First-principles data

Zn5Se2Te3 (R3m) / PBE / V/N 27 Å^3/atom
ZrTiNbN3(010) surface (#44), 6.6 Å thick film / PBE / surface formation energy 1.3 J/m2
ScHf5 (#189) / PBE / N(E) within ~0.2 eV of EF 0.649 states/eV per atom
A15 Nb3Ge (Pm-3n) / PBE / E_f -0.3 eV per atom
BaSnF6 (R-3), (11-20) surface, 11.4 Å film / HSEsol / calculated direct band gap 7.193 eV
KCaCO3F(11-20) surface (#187), 12.9 Å thick film / LDA / calculated band gap Eg 3.9 eV
Ga4Al2P3As3 (Cm) / PBE / CBM effective mass 0.09 m_e
antifluorite K2O (#225), neutral O vacancy (VO), K-rich environment, 48 atoms per supercell / r2SCAN+D4 / formation energy 1.4 eV
CaCl2 (Fm-3m), (110) surface, 9.4 Å film / HSE06@PBE / calculated band gap Eg 5.9 eV [observed: bulk CaCl2 (Pnnm): band gap = 10.5 eV (single crystal, XPS and quantum yield)]
IrPdGe (#129), neutral Ge-on-Pd antisite defect (GePd), 24-atom supercell, elemental reference states / LDA (remark: doubtful: it includes the strain energy of another functional's geometry) / formation energy -0.8 eV
NbSiC2 (#160) / r2SCAN / V/N 12 Å^3/atom
zinc-blende InSb (F-43m), (110) surface, 4.7 Å film / r2SCAN / valence band maximum below the vacuum level 5.0 eV [observed: ionisation energy = 4.77 eV (single crystal, (110) face, photoelectric threshold)]
4H-SiC (#186), Sb at the Si position (SbSi) (site 1 of 2), 1-in-16 replacement / LDA (remark: doubtful: it includes the strain energy of another functional's geometry) / substitution energy E_sub 5.2 eV
PdNiGe2(010) surface (#31), 11.2 Å thick film / PET-OMat-S (machine-learned potential) / surface formation energy 1.3 J/m2
Si6CGe5 (#8) / GFN1-xTB (tight binding) / N(E) within ~0.4 eV of EF 0.141 states/eV per atom
Ta3NbN4O4 (#8) / HSE06 / calculated maximum gap around the Fermi energy 3.150 eV / calculated energy gap between occupied and unoccupied states 3.150 eV
GaBP2 (#160) / HSE06@PBE / calculated band gap Eg 1.2 eV
TaMoSe4, 2D form / r2SCAN (remark: doubtful) / N(E) within ~0.4 eV of EF 0.459 states/eV per atom
In2Ga3AlSb5As (#8) / vdW-DF (remark: doubtful: it includes the strain energy of another functional's geometry) / mixing enthalpy with respect to Cm In2Ga3AlAs6 and Cm In2Ga3AlSb6 13.06 meV per atom
MgZnO2(010) surface (#26), 22.4 Å thick film / optB88-vdW (remark: doubtful: it includes the strain energy of another functional's geometry) / surface formation energy 1.6 J/m2
rhombohedral Bi2Se3 (R-3m) / PBE+D3(BJ) / a-axis lattice constant 4.141 Å / c-axis length 28.38 Å / ρ 7.742 g cm⁻³ / mean nearest-neighbour distance 2.903 Å / average spacing between neighboring layers 9.459 Å [observed: a = 4.14, c = 28.6 Å (Sb2Te3 type), density = 7.51 g/cm³ (tetradymite)]
Hf2V2GeSi (#99), neutral interstitial H (H_{i}), 24-atom host supercell / r2SCAN / N(E) within ~0.4 eV of EF 0.398 states/eV per atom
InBr (#63), Cd at the In position (CdIn), 1-in-12 replacement / PBE / a-axis lattice constant 4.663 Å / b 12.59 Å / c-axis length 4.516 Å / mean distance between the dopant and its 5 nearest neighbours 3.169 Å / ΔV/V (per-atom volumes) -3.186 %
PdS2, neutral Pd vacancy in a sheet, 24-atom cell, S-rich / r2SCAN / formation energy 1.7 eV